Simulation summary

Q: What does HSE06 give for Na(Ga) in monoclinic gallium oxide (on Ga bonded to 6 O at 2.00 Å on average, magnetization 0 μB per cell at charge 0 and 1 μB per cell at charge -1) (remark: a lower electronic state was found; one vibration describes it poorly; such values missed their lab check)?
A: The Huang–Rhys factor S for relaxation in charge state 0 from the geometry of charge state -1 is 26, the effective vibrational quantum ħΩ at charge 0 along the generalized coordinate Q between charge states 0 and -1 is 90 meV and the effective vibrational quantum ħΩ at charge -1 along the generalized coordinate Q between charge states 0 and -1 is 36 meV.

Task: estimate the DD-r2SCAN result for a Sc(Ga)-F(N) pair in hexagonal gallium nitride (overall spin moment 0 μB when the defect charge is +2, 1 μB when it is +1) (remark: one charge is never the lowest (negative U); one vibration describes it poorly; from an extrapolated curve; such values missed their lab check).
Answer: Huang–Rhys factor S for relaxation in charge state +1 from the geometry of charge state +2 44

Task: estimate the HSE06 result for N on O's site next to a vacancy of Zn in wurtzite ZnO in P63mc (net spin 1 μB at charge +2 and 2 μB at charge +1) (remark: one charge is never the lowest (negative U); the same atoms are lower as another defect; it has rearranged away from the named sites; one vibration describes it poorly; from an extrapolated curve; such values missed their lab check).
Answer: Huang–Rhys factor S for relaxation in charge state +2 from the geometry of charge state +1 34 and Huang–Rhys factor S for relaxation in charge state +1 from the geometry of charge state +2 110

Task: estimate the HSE06 result for v(Te) in zinc-blende ZnTe (overall spin moment 1 μB when the defect charge is +1, 0 μB when it is 0) (remark: one charge is never the lowest (negative U); one vibration describes it poorly; from an extrapolated curve; such values missed their lab check).
Answer: Huang–Rhys factor S for relaxation in charge state +1 from the geometry of charge state 0 100

Task: estimate the HISS result for Pt(i) in alpha-alumina in R-3c (overall spin moment 1 μB when the defect charge is +1, 0 μB when it is 0) (remark: one vibration describes it poorly; such values missed their lab check).
Answer: Huang–Rhys factor S for relaxation in charge state +1 from the geometry of charge state 0 70, effective vibrational quantum ħΩ at charge +1 along the generalized coordinate Q between charge states +1 and 0 26 meV, Huang–Rhys factor S for relaxation in charge state 0 from the geometry of charge state +1 71, effective vibrational quantum ħΩ at charge 0 along the generalized coordinate Q between charge states +1 and 0 26 meV, 0 K emission peak width (FWHM) for capture of a CBM electron by the +1 charge state 0.50 eV and FWHM at 0 K of the luminescence from hole capture by a centre of charge 0 0.51 eV

Task: estimate the HISS result for Se on As's site next to a vacancy of As in zinc-blende GaAs in F-43m (net spin 0 μB at charge 0 and 1 μB at charge -1) (remark: one charge is never the lowest (negative U); the same atoms are lower as another defect; it has rearranged away from the named sites; one vibration describes it poorly; such values missed their lab check).
Answer: Huang–Rhys factor S for relaxation in charge state 0 from the geometry of charge state -1 49, effective vibrational quantum ħΩ at charge 0 along the generalized coordinate Q between charge states 0 and -1 12 meV, Huang–Rhys factor S for relaxation in charge state -1 from the geometry of charge state 0 91, effective vibrational quantum ħΩ at charge -1 along the generalized coordinate Q between charge states 0 and -1 10 meV and FWHM at 0 K of the luminescence from hole capture by a centre of charge -1 0.07 eV

Q: What does r2SCAN give for Zr on Si's site next to interstitial O in α-quartz SiO2 in P3221 (net spin 2 μB at charge +2 and 1 μB at charge +1) (remark: it has rearranged away from the named sites; one vibration describes it poorly; from an extrapolated curve; such values missed their lab check)?
A: The Huang–Rhys factor S for relaxation in charge state +2 from the geometry of charge state +1 is 62.

Task: estimate the DD-r2SCAN result for O(i) in wurtzite aluminum nitride (overall spin moment 0 μB when the defect charge is 0, 1 μB when it is -1) (remark: one charge is never the lowest (negative U); one vibration describes it poorly; from an extrapolated curve; such values missed their lab check).
Answer: Huang–Rhys factor S for relaxation in charge state -1 from the geometry of charge state 0 87

Task: estimate the r2SCAN result for F(O) in hafnium silicate in I4_1/amd (overall spin moment 0 μB when the defect charge is +1, 1 μB when it is 0) (remark: one charge is never the lowest (negative U); one vibration describes it poorly; such values missed their lab check).
Answer: Huang–Rhys factor S for relaxation in charge state +1 from the geometry of charge state 0 51, effective vibrational quantum ħΩ at charge +1 along the generalized coordinate Q between charge states +1 and 0 60 meV, effective vibrational quantum ħΩ at charge 0 along the generalized coordinate Q between charge states +1 and 0 40 meV and FWHM at 0 K of the luminescence from hole capture by a centre of charge 0 0.63 eV

Task: estimate the DD-r2SCAN result for Cd(Zr) in monoclinic zirconia (overall spin moment 0 μB when the defect charge is 0, 1 μB when it is -1) (remark: a lower electronic state was found; one charge is never the lowest (negative U); one vibration describes it poorly; such values missed their lab check).
Answer: Huang–Rhys factor S for relaxation in charge state 0 from the geometry of charge state -1 30, effective vibrational quantum ħΩ at charge 0 along the generalized coordinate Q between charge states 0 and -1 86 meV and effective vibrational quantum ħΩ at charge -1 along the generalized coordinate Q between charge states 0 and -1 30 meV

Q: What does r2SCAN give for v(Ge) in α-quartz germanium dioxide in P3_121 (spin-polarized, total moment 0 μB at charge state -2 and 1 μB at charge state -3, not the lowest-energy structure but a metastable one at charge state -2) (remark: a lower electronic state was found; one charge is never the lowest (negative U); an unsure charge correction; one vibration describes it poorly; such values missed their lab check)?
A: The Huang–Rhys factor S for relaxation in charge state -2 from the geometry of charge state -3 is 64, the effective vibrational quantum ħΩ at charge -2 along the generalized coordinate Q between charge states -2 and -3 is 48 meV and the effective vibrational quantum ħΩ at charge -3 along the generalized coordinate Q between charge states -2 and -3 is 19 meV.

Q: What does HSE06 give for Al(C) in 4H-silicon carbide in P6_3mc (C(k) site, total magnetization 1 μ_B (q = +4) and 2 μ_B (q = +3)) (remark: it has rearranged away from the named sites; the spin is unsure; one vibration describes it poorly; such values missed their lab check)?
A: The Huang–Rhys factor S for relaxation in charge state +4 from the geometry of charge state +3 is 23, the effective vibrational quantum ħΩ at charge +4 along the generalized coordinate Q between charge states +4 and +3 is 32 meV, the Huang–Rhys factor S for relaxation in charge state +3 from the geometry of charge state +4 is 31, the effective vibrational quantum ħΩ at charge +3 along the generalized coordinate Q between charge states +4 and +3 is 32 meV and the 0 K emission peak width (FWHM) for capture of a CBM electron by the +4 charge state is 0.26 eV.

Q: What does DD-r2SCAN give for a Na(i)-C(Si) pair in silicon-I (overall spin moment 0 μB when the defect charge is +1, 1 μB when it is 0) (remark: a lower electronic state was found; one charge is never the lowest (negative U); the pair isn't bound at some charges; one vibration describes it poorly; from an extrapolated curve; such values missed their lab check)?
A: The Huang–Rhys factor S for relaxation in charge state 0 from the geometry of charge state +1 is 28.

Task: estimate the HSE06 result for v(Hf) in HZO in Pc (overall spin moment 0 μB when the defect charge is 0, 1 μB when it is -1) (remark: the same atoms are lower as another defect; a lower electronic state was found; one vibration describes it poorly; such values missed their lab check).
Answer: Huang–Rhys factor S for relaxation in charge state 0 from the geometry of charge state -1 28, effective vibrational quantum ħΩ at charge 0 along the generalized coordinate Q between charge states 0 and -1 86 meV, Huang–Rhys factor S for relaxation in charge state -1 from the geometry of charge state 0 120 and effective vibrational quantum ħΩ at charge -1 along the generalized coordinate Q between charge states 0 and -1 33 meV

Q: What does HISS give for a C(Ge)-As(Ge) pair in diamond-cubic germanium in Fd-3m (overall spin moment 0 μB when the defect charge is +1, 1 μB when it is 0) (remark: a lower electronic state was found; the pair isn't bound at some charges; one vibration describes it poorly; such values missed their lab check)?
A: The Huang–Rhys factor S for relaxation in charge state +1 from the geometry of charge state 0 is 29, the effective vibrational quantum ħΩ at charge +1 along the generalized coordinate Q between charge states +1 and 0 is 28 meV and the effective vibrational quantum ħΩ at charge 0 along the generalized coordinate Q between charge states +1 and 0 is 16 meV.

Task: estimate the DD-r2SCAN result for N on O's site in rhombohedral LaAlO3 in R-3c (net spin 0 μB at charge +3 and 1 μB at charge +2, in a metastable form at charge +3) (remark: a lower electronic state was found; one charge is never the lowest (negative U); one vibration describes it poorly; from an extrapolated curve; such values missed their lab check).
Answer: Huang–Rhys factor S for relaxation in charge state +2 from the geometry of charge state +3 140

Q: What does HISS give for an O(i)-H(i) pair in monoclinic hafnium oxide (spin-polarized, total moment 1 μB at charge state +2 and 0 μB at charge state +1, not the lowest-energy structure but a metastable one at charge state +1) (remark: the pair isn't bound at some charges; one vibration describes it poorly; one charge is only metastable; from an extrapolated curve; such values missed their lab check)?
A: The Huang–Rhys factor S for relaxation in charge state +2 from the geometry of charge state +1 is 59.

Q: What does r2SCAN give for interstitial H next to interstitial O in zinc-blende SiGe in F-43m (an ordered alloy, net spin 0 μB at charge +1 and 1 μB at charge 0, in a metastable form at charge +1) (remark: one charge is never the lowest (negative U); one vibration describes it poorly; from an extrapolated curve; such values missed their lab check)?
A: The Huang–Rhys factor S for relaxation in charge state +1 from the geometry of charge state 0 is 18.